Simulation summary

At the DFT-r2SCAN level, the ordered Hf0.25Ti0.75N(010) surface (C2/m) (7.6 Å thick film) shows an E_surf of 2.97 J/m2.
According to DFT (LDA), the (100) surface of PtNiAl2 (I4/mmm) (8.3 Å film) (remark: doubtful: it includes the strain energy of another functional's geometry) has an E_surf of 1.76 J/m2.
According to DFT-PBE, the Co2HfSi2(100) surface (I4/mmm) (9.3 Å thick film) has an E_surf of 2.56 J/m2.
At the PBE+D3(BJ) level, the rock-salt rubidium chloride(001) surface (16.3 Å thick film) (remark: doubtful: it includes the strain energy of another functional's geometry) shows an E_surf of 0.20 J/m2.